DFT results

Within rev-vdW-DF2, adsorbed AlHF2 on Al/Co-terminated CoAl(110) is found to have a shortest bond from adsorbate Al to surface Co of 2.42 Å, a shortest bond from adsorbate Al to surface Al of 2.68 Å, a shortest bond from adsorbate F to surface Al of 1.96 Å, a shortest bond from adsorbate H to surface Co of 1.53 Å, a longest Al-F bond length within the adsorbate of 1.79 Å and a Al-H bond length within the adsorbate of 1.98 Å.
the reaction Ru(chd)(CO)3* → Ru(chd)(CO)2* + CO* on Ru(0001) precovered with 7.5 NH per nm² (1.59 nm² cell, chd: 1,3-cyclohexadiene) was studied in harmonic transition-state theory on RPBE//rev-vdW-DF2 (remark: may be too fast, as any rise to the separated fragments isn't counted; the reactant is unbound in this method, so this means little), where its log10 of the forward rate constant in s⁻¹ (200 °C) equals 12.7, its log10 of the forward rate constant in s⁻¹ (300 °C) equals 12.7 and its log10 of the forward rate constant in s⁻¹ (400 °C) equals 12.7.
The N_O–H_i center in α-quartz SiO2 (P3221, trigonal) (charge +1, spin 1/2, about C1 symmetry, nucleus: O with 2 Si at 1.59 to 1.63 Å, 2.62 Å from the atom with the most spin) was studied in hybrid DFT (HSE06), where its principal ¹⁷O hyperfine value (smallest in size) equals -1.91 MHz, its principal ¹⁷O hyperfine value (middle in size) equals -2.18 MHz, its principal ¹⁷O hyperfine value (largest in size) equals -14.8 MHz and its core-polarization part of the isotropic ¹⁷O hyperfine coupling equals 3.14 MHz.
Within r²SCAN+rVV10, the reaction MoCl5 → MoCl4* + Cl* at a full inhibitor layer of acetic acid (bound by AcOH + OH* → C2H3O2* + H2O; 5.4 per nm²) on amorphous Al2O3 surface with an OH density of 7.2 nm⁻² (1.11 nm² surface unit cell) (remark: not checked against measurements; from a constrained structure, not a true saddle; one patch of a glass that a learned potential made; the reference layer relaxed to a lower form; the slab has a lower form) is found to have a transition-state energy (relative to the separated reactants) of 2.63 eV, an activation barrier (from the adsorbed state) of 3.92 eV and a shift of the transition-state energy by the inhibitor (inhibited less uninhibited surface, each at its best site) of 4.39 eV.